DFT results

[HSE06] ferroelectric TaLiO3, Fe in an interstitial position: nearest-neighbor Fe-O distance (charge state +6) = 1.84 Å, nearest-neighbor Fe-O distance (charge state 0) = 2.07 Å
[HSE06] alpha-BeO, Fe in an interstitial position: nearest-neighbor Fe-O distance (charge state +1) = 1.91 Å, nearest-neighbor Fe-Be distance (charge state -2) = 1.79 Å, nearest-neighbor Fe-O distance (charge state -4) = 1.86 Å
[DD-RSH-CAM] C-type Sc2O3, Fe incorporated on the Sc sublattice, on the 8a site with 6 O neighbours at a mean 2.12 Å (remark: this charge state isn't settled): nearest-neighbor Fe-O distance (charge state -3) = 2.13 Å, off-center distance of the Fe dopant, charge state -3 = 0.19 Å
[HSE06] B-Nb2O5 [C2/c], interstitial Fe: nearest-neighbor Fe-O distance (charge state +6) = 1.78 Å, nearest-neighbor Fe-O distance (charge state +3) = 1.93 Å, nearest-neighbor Fe-O distance (charge state +2) = 1.96 Å, nearest-neighbor Fe-O distance (charge state +1) = 1.93 Å, nearest-neighbor Fe-O distance (charge state 0) = 1.94 Å
[HSE06] Pb2ZrTiO6 [R3m], Fe on Zr's site: nearest-neighbor Fe-O distance (charge state +1) = 1.74 Å, off-center distance of the Fe dopant, charge state +1 = 0.21 Å, nearest-neighbor Fe-O distance (charge state -1) = 1.90 Å, off-center distance of the Fe dopant, charge state -1 = 0.16 Å, nearest-neighbor Fe-O distance (charge state -2) = 1.99 Å, off-center distance of the Fe dopant, charge state -2 = 0.10 Å